crystal  symmetry  system  theory  remark  result
monoclinic ordered Hf0.5Zr0.5STe0.5Se0.5  Pm, No. 6  biaxial ε_∥ = -1.2%, (001) plane  CHGNet 0.3.0+D3(BJ) (machine-learned potential)  -  energy relative to the unstrained cell 0.944 meV/atom; mean in-plane stress, positive in tension -0.561 GPa
tetragonal nickel lead phosphide NiPb3P4  I-42m, No. 121  biaxial ε_∥ = +1%, (100) plane  MACE-MPA-0 (machine-learned potential)  -  energy relative to the unstrained cell 0.293 meV/atom; mean in-plane stress, positive in tension 0.179 GPa
alumotantite (AlTaO4)  -  biaxial ε_∥ = -1%, (010) plane  PBEsol  -  energy relative to the unstrained cell 3.038 meV/atom; mean in-plane stress, positive in tension -4.556 GPa
rock-salt MgTe  -  uniaxial strain ∥ [111]: -1%  r2SCAN+D3(BJ)+SOC  -  energy relative to the unstrained cell 0.692 meV/atom; uniaxial stress, positive in tension -0.860 GPa
Al3GaS6  R3  +2.25% uniaxial strain along [0001], other dimensions held  PBE  -  energy relative to the unstrained cell 4.638 meV/atom; uniaxial stress, positive in tension 3.656 GPa
ZrTi3O8  P-4m2  +1.5% uniaxial strain along [001]  GFN1-xTB (tight binding)  -  energy relative to the unstrained cell 0.448 meV/atom; uniaxial stress, positive in tension 0.866 GPa
tetragonal strontium zirconium tin oxide Sr2ZrSnO6  I4/m, No. 87  [001] axis strained by +1.6%, remaining dimensions unchanged  rigid-ion Morse (force field)  -  energy relative to the unstrained cell 3.498 meV/atom; uniaxial stress, positive in tension 4.926 GPa
orthorhombic tungsten molybdenum oxide W2MoO9  Cmmm, No. 65  (001)-plane biaxial strain: -2.25%, cell clamped out of plane  PBEsol  -  energy relative to the unstrained cell 23.86 meV/atom; mean in-plane stress, positive in tension -11.38 GPa
Ba2ZrTiO6  Fm-3m  -1% uniaxial strain along [111]  PBE  -  energy relative to the unstrained cell 1.067 meV/atom; uniaxial stress, positive in tension -2.478 GPa
trigonal ordered Ge0.875Si0.125  P3m1, No. 156  uniaxial strain ∥ [11-20]: -2.25%  Tersoff (force field)  -  energy relative to the unstrained cell 5.087 meV/atom; uniaxial stress, positive in tension -3.223 GPa
cubic lithium niobium sulfide Li3NbS4  P-43m, No. 215  biaxial ε_∥ = +1.5%, (001) plane  PET-OMat-S (machine-learned potential)  -  energy relative to the unstrained cell 1.212 meV/atom; mean in-plane stress, positive in tension 0.441 GPa
anatase-type ZrO2  -  biaxial ε_∥ = -1%, (110) plane  LDA  -  energy relative to the unstrained cell 1.493 meV/atom; mean in-plane stress, positive in tension -1.710 GPa
K2NiF4-type Sr2SnO4  I4/mmm, No. 139  biaxial ε_∥ = +0.5%, (001) plane  rigid-ion Morse (force field)  -  energy relative to the unstrained cell 0.528 meV/atom; mean in-plane stress, positive in tension 1.113 GPa
trigonal GeSi2  P3m1, No. 156  [0001] axis strained by -3%, remaining dimensions unchanged  PBEsol  -  energy relative to the unstrained cell 11.01 meV/atom; uniaxial stress, positive in tension -5.664 GPa
tetragonal ordered Hf0.5Zr0.5SiO4  I-4m2, No. 119  +2.25% shear deformation between [110] and [001]  PET-OMat-S+D3(BJ) (machine-learned potential)  -  energy relative to the unstrained cell 1.849 meV/atom; shear stress 2.411 GPa
InAlP2  P-4m2  +1% uniaxial strain along [001], other dimensions held  GFN1-xTB (tight binding)  -  energy relative to the unstrained cell 0.666 meV/atom; uniaxial stress, positive in tension 0.894 GPa
Hf2ZrTi2N5  Cm  -2.4% biaxial strain in the (010) plane  PET-OMat-S (machine-learned potential)  -  energy relative to the unstrained cell 24.54 meV/atom; mean in-plane stress, positive in tension -15.78 GPa
monoclinic ordered Ge0.25Si0.75O2  P2/m, No. 10  biaxial ε_∥ = -1%, (001) plane  PET-OMat-S (machine-learned potential)  -  energy relative to the unstrained cell 2.836 meV/atom; mean in-plane stress, positive in tension -5.509 GPa
fluorite-type Al2Cu  -  (001)-plane biaxial strain: -3%, cell clamped out of plane  EAM (force field)  -  energy relative to the unstrained cell 38.03 meV/atom; mean in-plane stress, positive in tension -13.69 GPa
monoclinic intermetallic Ni2Cu3  C2/m, No. 12  biaxial ε_∥ = +1%, (001) plane  PBE  -  energy relative to the unstrained cell 1.447 meV/atom; mean in-plane stress, positive in tension 2.180 GPa
rhombohedral tantalum niobium carbide Ta4Nb3C7  R3m, No. 160  biaxial ε_∥ = -1%, (0001) plane  PET-OMat-S (machine-learned potential)  -  energy relative to the unstrained cell 3.604 meV/atom; mean in-plane stress, positive in tension -5.174 GPa
orthorhombic vanadium tungsten nitride V2W5N7  Amm2, No. 38  +4.5% shear deformation between [010] and [001]  PET-MAD-S 1.6 (machine-learned potential)  -  energy relative to the unstrained cell 9.615 meV/atom; shear stress 7.244 GPa
tetragonal cerium palladium silicide CePd2Si2  I4/mmm, No. 139  biaxial ε_∥ = -2.4%, (001) plane  PW91  doubtful: it includes the strain energy of another functional's geometry  energy relative to the unstrained cell 26.13 meV/atom
YSc2GaN4  P4/mmm  +1.5% biaxial strain in the (001) plane, other dimensions held  PET-MAD-S 1.6 (machine-learned potential)  -  energy relative to the unstrained cell 6.079 meV/atom; mean in-plane stress, positive in tension 5.227 GPa